Calculated properties

Q: What does r2SCAN+rVV10 shifted to the HSE06 gap give for Cs3Pb2CdCl9 [P-3m1, No. 164]?
A: The lowest photon energy with direct absorption coefficient α_dir ≥ 1 μm⁻¹ is 3.81 eV, the theoretical optical absorption onset relative to Eg is 0.21 eV, the lowest photon energy with direct absorption coefficient α_dir ≥ 10 μm⁻¹ is 3.99 eV, the α at 589 nm (direct transitions only) is 0.00 per μm and the ideal solar cell efficiency for a 0.5 μm thick absorber with direct absorption only is 0.2 %.

Q: What does r2SCAN+rVV10 shifted to the HSE06 gap give for LiBiBr4 [C2/m, No. 12]?
A: The lowest photon energy with direct absorption coefficient α_dir ≥ 1 μm⁻¹ is 3.28 eV, the theoretical optical absorption onset relative to Eg is 0.26 eV, the lowest photon energy with direct absorption coefficient α_dir ≥ 10 μm⁻¹ is 3.77 eV, the α at 589 nm (direct transitions only) is 0.00 per μm and the ideal solar cell efficiency for a 0.5 μm thick absorber with direct absorption only is 2.3 %.